At the r2SCAN meta-GGA level, delafossite LuAgO$_2$ [R$\bar{3}$m] (temperature: 295) shows a lattice thermal conductivity along c at 295 K by the Boltzmann equation in r2SCAN of 13.54 W/(m K).